Simulation summary

Task: estimate the r²SCAN+rVV10 result for CHF$_3$ on AlN(0001) with the top Al atoms 75% NH$_2$- and 25% NH$_3$-covered (coverage 1.00 × 10¹⁴ cm⁻², molecular state) (remark: the slab has an unscreened polarization field).
Answer: minimum non-bonding separation of adsorbate H from surface N 2.49 Å, largest C-F bond length change, adsorbed minus free molecule 0.010 Å and largest C-H bond length change, adsorbed minus free molecule 0.003 Å

Task: estimate the r²SCAN+rVV10 result for C$_2$H$_2$ adsorbed on the (0001) face of β-Si$_3$N$_4$ carrying 6.0 × 10¹⁴ cm⁻² NH$_2$ and 6.0 × 10¹⁴ cm⁻² NH (coverage 0.67 × 10¹⁴ cm⁻², molecular state).
Answer: minimum non-bonding separation of adsorbate H from surface N 2.49 Å, largest C-H bond length change, adsorbed minus free molecule 0.006 Å and largest C-C bond length change, adsorbed minus free molecule 0.002 Å